DFT results

- TiNbPdZn (space group P4mm, tetragonal): HSE06 D(E) averaged from about 0.4 eV below to about 0.4 eV above E_F 0.531 states/eV per atom
- Mg5Zn (space group R32, rhombohedral): r2SCAN (remark: doubtful) D(E) averaged from about 0.4 eV below to about 0.4 eV above E_F 0.304 states/eV per atom